Calculated properties

Calculations on Al₃CuRu (I4mm) (+2.25% shear strain between [110] and [001]) with SevenNet-0 (machine-learned potential) yield an energy relative to the unstrained cell of 0.813 meV/atom and a shear stress of 0.826 GPa.
Calculations on Pb2Ti4O9F2 (C2/m) (-1% biaxial strain in the (010) plane) with DFT (PBEsol) yield a hole mass (harmonic mean over directions) of 1.794 m_e, an energy relative to the unstrained cell of 1.886 meV/atom and a mean in-plane stress, positive in tension of -1.846 GPa.
Calculations on Tl₂AsBi (I4̄2d) (-2.4% biaxial strain in the (110) plane) with DFT (PBEsol) yield a density of states within about 0.2 eV of the Fermi level of 0.166 states/eV per atom, an energy relative to the unstrained cell of 7.370 meV/atom and a mean in-plane stress, positive in tension of -1.412 GPa.
With DFT (r2SCAN), we obtain for pyrite-type PbO2 (Pa-3) (+4.5% uniaxial strain along [001]) an energy relative to the unstrained cell of 10.92 meV/atom and a uniaxial stress, positive in tension of 6.217 GPa.
With mTASK, we obtain for C6H4S4 (P21/c) a hole mass (harmonic mean over directions) of 2.163 m_e.
With hybrid DFT (HSE06), we obtain for Ti3Si5C8 (P3m1) a theoretical band gap of 1.43 eV.
With RPA@r2SCAN, we obtain for Ni₂MoTaTi₂ (P4mm) (remark: doubtful: it includes the strain energy of another functional's geometry) a formation energy of -0.21 eV/atom.
With MACE-MPA-0 (machine-learned potential), we obtain for spinel SnInCuS₄ (Imma) a formation energy of -0.45 eV/atom.
With MACE-MPA-0 (machine-learned potential), we obtain for Ru₂Si (Fm3̄m) an elastic constant C11 of 278.7 GPa, an elastic constant C12 of 142.6 GPa and an elastic constant C44 of -2.97 GPa.
Calculations on PtNiMg₄Ba₂ (Pm) with hybrid DFT (HSE06) (remark: doubtful: it includes the strain energy of another functional's geometry) yield a formation energy of -0.35 eV/atom.
With DFT (PBEsol), we obtain for Pb₆STe₅ (C2/m) (remark: doubtful) a mean electron effective mass of 0.12 m_e.
Calculations on ordered Ga₀.₂Al₀.₈As₀.₄Sb₀.₆ (I4̄m2) (-1% biaxial strain in the (001) plane) with PET-OMat-S+D3(BJ) (machine-learned potential) yield a volume of 26.3 Å³/atom.
With SevenNet-l3i5 (machine-learned potential), we obtain for Ta3TiRh4Cu16 (P-43m) (at 6 GPa) a volume of 12.5 Å³/atom.
Calculations on Au₂NiCo₃Mn₂N (Fmm2) (-0.75% biaxial strain in the (001) plane) with r2SCAN+rVV10 yield a density of states within about 0.2 eV of the Fermi level of 0.575 states/eV per atom, a spin polarisation near the Fermi level of -27.22 % and a largest spin moment on one atom of 3.349 μB.
With hybrid DFT (HSE06), we obtain for InKF₃ (R3) a formation energy of -2.57 eV/atom.
Calculations on Zr₃Hf₃GeSi₂ (P6̄2m) with PET-OMat-S (machine-learned potential) yield a formation energy of -0.62 eV/atom.
With mBEEF, we obtain for MnRb₃O₄ (I4̄2m) (at 0.5 GPa) a theoretical band gap of 2.12 eV.
Calculations on GaLiSTe (Cc) with DFT (r2SCAN) yield a volume of 24.7 Å³/atom.
With SCAN+rVV10, we obtain for VHf₆Sb₂ (P6̄2m) (+5.4% shear strain between [1-100] and [0001]) a density of states within about 0.2 eV of the Fermi level of 0.762 states/eV per atom.
Experimentally, NbI5 (phase not stated) has a band gap of 1.0 eV. Calculations on NbI₅ (P1̄) with HSE06+D3(BJ) yield a theoretical band gap of 1.35 eV.
With SevenNet-0 (machine-learned potential), we obtain for Be₄KAs₂P (C2/m) (remark: without LO-TO splitting) a highest zone-center phonon frequency of 536 cm-1.
With DFT (PBEsol), we obtain for HfVS₄ (I4̄) (spins ferromagnetic) a net magnetic moment of 0.17 μB/atom.
Calculations on In₄N₃P (Cm) with DFT (r2SCAN) yield a mean distance from the In site to its 4 nearest neighbours of 2.271 Å.
With revM06, we obtain for C₅H₈Se₃ (C2/c) a theoretical smallest direct gap of 4.350 eV.